Calculated properties

With GGA-PBE, we obtain for a neutral interstitial lithium atom in trigonal YScInN$_{3}$ (yttrium scandium indium nitride) [P3m1, No. 156] (24-atom supercell, referenced to the pure elements) (remark: doubtful: it includes the strain energy of another functional's geometry) a formation energy of 2.72 eV. Calculations on a neutral interstitial oxygen atom in trigonal Ga$_{2}$BAl$_{3}$N$_{6}$ [P31m, No. 157] (36-atom supercell, referenced to the pure elements) with GGA-PBE (remark: doubtful: it includes the strain energy of another functional's geometry) yield a formation energy of 1.85 eV. With PET-OMat-S (machine-learned potential), we obtain for neutral interstitial nitrogen in trigonal Sc$_{3}$AlIn$_{2}$N$_{6}$ (scandium aluminum indium nitride) [P31m, No. 157] (36-atom supercell, referenced to the pure elements) a formation energy of 3.13 eV. Calculations on the neutral carbon vacancy (next to 4 Ta and 2 Zr) in tetragonal ZrTaC$_{2}$ (zirconium tantalum carbide) [P4/mmm, No. 123] (-1.6% biaxial (001) strain, 32-atom supercell, elemental reference states) with SevenNet-0 (machine-learned potential) yield a formation energy of 1.29 eV. Calculations on the neutral tungsten vacancy in trigonal TaWS$_{2}$Se$_{2}$ [P3m1, No. 156] (24-atom supercell, referenced to the pure elements) with GGA-PBE (remark: doubtful: it includes the strain energy of another functional's geometry) yield a formation energy of 4.93 eV. With GGA-PBEsol, we obtain for the neutral platinum vacancy in monoclinic Pt-Sn compound PtSn$_{4}$ [C2/c, No. 15] (Sn-rich environment, 30 atoms per supercell) a formation energy of 0.55 eV. With r²SCAN, we obtain for the neutral germanium vacancy (site 14 of 15) in monoclinic Ge$_{15}$Si [Pm, No. 6] (Ge-rich environment, 32 atoms per supercell) (remark: doubtful: it includes the strain energy of another functional's geometry) a formation energy of 2.80 eV. With r2SCAN+D3(BJ), we obtain for neutral interstitial oxygen in rhombohedral YCdInO$_{4}$ (yttrium cadmium indium oxide) [R3m, No. 160] (28-atom supercell, referenced to the pure elements) a formation energy of 0.47 eV. With GGA-PBEsol, we obtain for the neutral scandium vacancy (site 1 of 2) in rhombohedral Sc$_{2}$InGaO$_{6}$ (scandium indium gallium oxide) [R3, No. 146] (40-atom supercell, referenced to the pure elements) a formation energy of 13.49 eV. Calculations on the neutral chromium vacancy in orthorhombic chromium monoboride (Cr-rich environment, 24 atoms per supercell) with r²SCAN yield a formation energy of 2.26 eV. Calculations on the neutral tantalum vacancy in orthorhombic HfTa$_{2}$Ge$_{6}$ (hafnium tantalum germanide) [C222, No. 21] (36-atom supercell, referenced to the pure elements) with LAK (remark: doubtful: it includes the strain energy of another functional's geometry) yield a formation energy of 2.58 eV. With r²SCAN, we obtain for a neutral Cd-on-Pb antisite (site 1 of 4) in Pb4CdSTe4 [Cm] (30-atom cell, from the pure elements) a formation energy of 0.28 eV. Calculations on a neutral interstitial hydrogen atom in rhombohedral indium sesquioxide (O-rich environment, 40 atoms per supercell) with r2SCAN+D3(BJ)-ATM yield a formation energy of 1.01 eV. With PET-OMat-S (machine-learned potential), we obtain for a neutral S vacancy (site 3 of 3) in W2S3Te [P3m1] (24-atom cell, from the pure elements) (remark: doubtful: it includes the strain energy of another functional's geometry) a formation energy of 3.10 eV. With SevenNet-l3i5 (machine-learned potential), we obtain for the neutral mercury vacancy in CsCl-type LiHg [Pm-3m, No. 221] (Hg-rich environment, 32 atoms per supercell) a formation energy of 0.69 eV. Calculations on a neutral selenium antisite on the iron site in marcasite-type iron diselenide [Pnnm, No. 58] (Fe-rich environment, 24 atoms per supercell) with MACE-MPA-0 (machine-learned potential) yield a formation energy of 3.67 eV. Calculations on neutral interstitial lithium in rhombohedral metallic lithium [R-3m, No. 166] (+2% biaxial (111) strain, 36-atom supercell, elemental reference states) with DFT-LDA yield a formation energy of 0.61 eV. Calculations on a neutral tin antisite on the silicon site in orthorhombic SnSiO$_{4}$ [Cmmm, No. 65] (biaxial ε$_{∥}$ = +0.8% on (001) ≡ {001}_tet, 24 atoms/cell, μ$_{i}$ from the pure elements) with GGA-PBEsol yield a formation energy of 3.24 eV. Calculations on a neutral N interstitial in HfNbCN [P-6m2] (32-atom cell, from the pure elements) with r²SCAN (remark: doubtful: it includes the strain energy of another functional's geometry) yield a formation energy of 3.25 eV. Calculations on the neutral zinc vacancy in orthorhombic La-Th-Zn compound LaTh$_{3}$Zn$_{2}$ [Fmm2, No. 42] (24-atom supercell, referenced to the pure elements) with r²SCAN yield a formation energy of 1.27 eV. With GGA-PBEsol, we obtain for a neutral missing S atom (Va_{S}) (next to 2 V and 1 W) in a sheet of WVS4 (36-atom cell, from the pure elements) a formation energy of 2.22 eV. With DFT-LDA, we obtain for the neutral antimony vacancy (site 1 of 5) in orthorhombic In$_{3}$Al$_{3}$AsSb$_{5}$ [Pmm2, No. 25] (24-atom supercell, referenced to the pure elements) (remark: doubtful: it includes the strain energy of another functional's geometry) a formation energy of 2.85 eV. Calculations on the neutral nitrogen vacancy in willemite-II trisilicon tetranitride (N-rich environment, 28 atoms per supercell) with PBE+D4 yield a formation energy of 5.52 eV. Calculations on the neutral oxygen vacancy (next to 2 Ag and 2 Li) in tetragonal LiAgO (lithium silver oxide) [P-42m, No. 111] (24-atom supercell, referenced to the pure elements) with GGA-PBEsol (remark: doubtful: it includes the strain energy of another functional's geometry) yield a formation energy of 2.79 eV. With GGA-PBE, we obtain for a neutral lattice vacancy in bcc columbium (32-atom supercell, referenced to the pure elements) a formation energy of 2.51 eV. When Nb (bcc, Im-3m) is measured, the vacancy formation energy is 2.65 eV. Calculations on a neutral iridium antisite on the rhodium site in orthorhombic RhIrO$_{4}$ (rhodium iridium oxide) [Cmmm, No. 65] (24-atom supercell, referenced to the pure elements) with GGA-PBE yield a formation energy of 0.22 eV. Calculations on neutral interstitial germanium in orthorhombic HfGeTe$_{4}$ [Cmc2$_{1}$, No. 36] (36-atom supercell, referenced to the pure elements) with r2SCAN+rVV10 (remark: doubtful: it includes the strain energy of another functional's geometry) yield a formation energy of 2.62 eV. With GGA-PBEsol, we obtain for the neutral nickel vacancy in rhombohedral Ni-Fe compound NiFe [R-3m, No. 166] (Ni-rich environment, 32 atoms per supercell) a formation energy of 2.14 eV. Calculations on the neutral thorium vacancy in tetragonal ThAgPO [P4/nmm, No. 129] (32-atom supercell, referenced to the pure elements) with PET-MAD-S 1.6 (machine-learned potential) yield a formation energy of 7.46 eV. Calculations on a neutral C interstitial in Pd [Fm-3m] (27-atom cell, from the pure elements) with DFT-LDA yield a formation energy of 0.57 eV. With GGA-PBEsol, we obtain for a neutral O vacancy (4-fold site) in M'-YTaO4 [P2/c] (24-atom cell, from the pure elements) a formation energy of 6.06 eV. Calculations on a neutral interstitial hydrogen atom in trigonal titanium disulphide [P-3m1, No. 164] (S-rich environment, 27 atoms per supercell) with DFT-LDA (remark: doubtful: it includes the strain energy of another functional's geometry) yield a formation energy of -0.06 eV.